Calculated properties

SrCuZnGa [R3m]; DFT-r2SCAN; number of 3d electrons per copper atom in filled states: 9.8; occupied Cu 3d band center relative to the Fermi level: -3.34 eV; number of 3d electrons per zinc atom in filled states: 10; occupied Zn 3d band center relative to the Fermi level: -7.60 eV; number of 4s electrons per gallium atom in filled states: 1.6; occupied Ga 4s band center relative to the Fermi level: -6.46 eV
ScNb₅C₆ [No. 12]; DFT-r2SCAN; scandium 3d density of states at the Fermi energy per eV per scandium atom: 0.15; niobium 4d density of states at the Fermi energy per eV per niobium atom: 0.44; carbon 2p density of states at the Fermi energy per eV per carbon atom: 0.16
Zn2PdF8 [C2/m]; DFT-r2SCAN; rigidity modulus: 25.4 GPa; E-modulus: 69.0 GPa; Poisson's ratio ν: 0.36; ρ: 4.96 g/cm³; bulk modulus: 80.0 GPa; AU: 1.7
Zr₃PtAl₃ [No. 63]; DFT-r2SCAN; stiffness matrix element C11: 151 GPa; stiffness matrix element C12: 106 GPa; stiffness matrix element C13: 121 GPa; stiffness matrix element C22: 237 GPa; stiffness matrix element C23: 48.0 GPa; stiffness matrix element C33: 225 GPa
C10H7O5W [P-1]; r2SCAN+rVV10; calculated band-gap energy: 2.18 eV
CsThTe₂Br [No. 11]; r2SCAN+rVV10; volume: 43.2 Å3/atom
Au₆Ge₂Sb [No. 12]; DFT-r2SCAN; ωp: 6.43 eV; root-mean-square Fermi velocity: 9.52 ×10⁵ m/s; product of electrical resistivity ρ and carrier mean free path λ: 12.0 ×10⁻¹⁶ Ω m²; minimum unscreened plasma frequency: 6.28 eV; max. plasma freq.: 6.52 eV; resistivity–mean free path product along the best axis: 11.7 ×10⁻¹⁶ Ω m²
Mg₃MoN₃ [No. 63]; DFT-r2SCAN; Pugh's ductility index (B/G): 1.34; longitudinal wave velocity: 6.01 km/s; transverse acoustic velocity: 3.67 km/s; average sound velocity: 4.06 km/s; Debye temperature θD: 529 K; glass limit of κ_lat: 1.4 W m-1 K-1
CaTa₃S₆ [No. 193]; DFT-r2SCAN; spectral width of the hyperbolic regime: 0.27 eV; avg. Im ε_inter for λ from 800 to 2500 nm: 0.04
La₂AgSnSe₅ [No. 36]; r2SCAN+rVV10; average volume of silver atoms by Bader partitioning: 20.5 Å³; average volume of lanthanum atoms by Bader partitioning: 22.0 Å³; average volume of tin atoms by Bader partitioning: 20.6 Å³; average volume of selenium atoms by Bader partitioning: 29.0 Å³
Sc₆Sn₂O [No. 164]; DFT-r2SCAN; d ln μ/d ln V of the magnetic moment μ: 0.94; bulk modulus: 84.6 GPa
Ta₃NbZn₈ [No. 156]; DFT-r2SCAN; Nb-site Vzz: -1.08 ×10²¹ V/m²; EFG asymmetry parameter η at the Nb site: 0.00; magnitude of the Nb quadrupole coupling constant: 8.33 MHz; highest pure quadrupole resonance frequency of niobium: 1.39 MHz
Ca₂Cu₄SnSb₃ [No. 115], Mössbauer hyperfine parameters of 121Sb; DFT-r2SCAN; mean isomer shift δ with respect to InSb: 1.18 mm/s
Sr₂PtGa₄Ge₃ [No. 115]; DFT-r2SCAN; E_f: -0.49 eV/atom
Co₂RhIr₂ [No. 164]; DFT-r2SCAN; Co–Co nearest-neighbor distance: 2.43 Å; dNN(Co–Ir): 2.59 Å; Rh–Rh nearest-neighbor distance: 2.66 Å
CaLaFeSbO₆ [No. 1]; r2SCAN+U; m*h (8° off [11̄1]): 8.1 m_0; m*h (7° off [11̄1̄]): 8.8 m_0